{"compound": "monoclinic Ag3RhHfO5", "space_group": "Pc, #7", "method": "r2SCAN+rVV10", "heat of formation [eV per atom]": -1.46}
{"compound": "monoclinic CoSn2O2F3", "space_group": "P21/c, #14", "method": "r2SCAN+U+rVV10", "energy above the lowest-energy combination of other phases [meV atom⁻¹]": 56}